Nb (space group Im-3m), Mn on Nb's site by r2SCAN (remark: the same calculation in PBEsol missed its lab check) → one third of the trace of the isotropic elastic dipole tensor, Tr(P)/3 (positive if the defect expands the lattice) -4.1 eV
isolated system of one neutral zinc atom and one neutral molybdenum atom, state: lowest found, energy reference: free atoms by scalar-relativistic PBE0 (remark: not checked against measurements) → two-body interaction energy at 1.3 Å separation 37.28 eV, two-body interaction energy at 1.4 Å separation 25.06 eV, two-body interaction energy at 1.5 Å separation 17.15 eV, two-body interaction energy at 1.6 Å separation 11.63 eV, two-body interaction energy at 1.8 Å separation 5.444 eV, two-body interaction energy at 2 Å separation 2.213 eV
3C-carborundum, C-site Cd, defect charge +4, concentration 1e20 cm⁻³, carrier-phonon scattering not included by PBEsol (partly with r2SCAN force constants) + T-matrix and Boltzmann transport (remark: the same calculation in r2SCAN missed its lab check on dopants that give free carriers; the defect's scattering is probably a little low; from a small supercell, whose images affect the defect strongly) → κ_L (300 K, defect IFC perturbation only) 207 W m⁻¹ K⁻¹
bare C54-phase TiSi2(001), tetrakis(dimethylamido)hafnium adsorbed on a full inhibitor layer of butanal (bound by butanal → C4H7O* + H*; 3.8 per nm²), 1.57 nm² surface unit cell, gas-phase pressure of 10 Pa by transition-state theory on r2SCAN+rVV10 (remark: not checked against measurements; the inhibitors move aside, over an unknown barrier; the slab has a lower form; with estimated vibrations) → base-10 logarithm of the equilibrium fractional coverage of the intact adsorbate at 250 °C, without reactions -6.6
amorphous Ga-Zn oxide (Ga:Zn = 1:5), O atom (bonded to 1 Ga and 2 Zn; 3.26 Å from the defect) at an O vacancy (charge 0; the missing O was bonded to 1 Ga and 2 Zn; nearest metals Ga at 1.6 Å, Zn at 1.6 Å, Zn at 1.7 Å, Zn at 3.2 Å and Ga at 3.3 Å) by r2SCAN (remark: not checked against measurements; a learned potential made the glass; with the core hole its sign may differ) → O 1s XPS binding energy shift (initial-state approximation) referenced to the mean of all O sites in the defect-free film -0.07 eV, initial-state oxygen 1s core-electron binding energy minus that of the same atom without the defect 0.08 eV
NH3 on the Al-terminated (001) surface of θ-phase CuAl2 by rev-vdW-DF2 → shortest interfacial N–Al bond, adsorbate N to surface Al 2.08 Å, length of the N–H bond in the adsorbed state 1.03 Å
product complex of the vapor-phase ligand redistribution RhCl(PF3)2 + Si2H6 → RhH(PF3)2 + SiH3SiH2Cl, singlet state by PW6B95-D3(BJ)//ωB97X-D3(BJ) (remark: not checked against measurements) → enthalpy minus the summed enthalpies of the isolated reactants, all at 298 K -138.0 kJ mol⁻¹
gaseous PMe2Ph, name: dimethyl(phenyl)phosphine by binary-encounter-Bethe (BEB) theory on Hartree-Fock orbitals with an ωB97M-V threshold (remark: not checked against measurements) → maximum total electron ionization cross section σ_max 21.9 Å², electron impact energy at maximum σ_ion 71 eV